With r2SCAN, we obtain for SrMg4Ge2 [P42/mnm] an avg. Im ε_inter for λ from 800 to 2500 nm of 23. With HSE06, we obtain for sodium permanganate [P2₁/c] a calculated direct gap Eg^dir of 3.18 eV and a calculated E_gap with SO coupling of 3.18 eV. Calculations on Bi1 P2 S3 Sc6 [C2/m] with r2SCAN yield a 44 component of the elastic stiffness tensor in Voigt notation of 80.7 GPa, a 55 component of the elastic stiffness tensor in Voigt notation of 52.5 GPa, a 66 component of the elastic stiffness tensor in Voigt notation of 51.4 GPa, a 15 component of the elastic stiffness tensor in Voigt notation of 10.5 GPa, a 25 component of the elastic stiffness tensor in Voigt notation of -6.5 GPa and a 35 component of the elastic stiffness tensor in Voigt notation of -5.2 GPa. With r2SCAN, we obtain for C16H12BrNO3 [P-1] a band gap Eg neglecting spin-orbit coupling (r2SCAN) of 2.65 eV.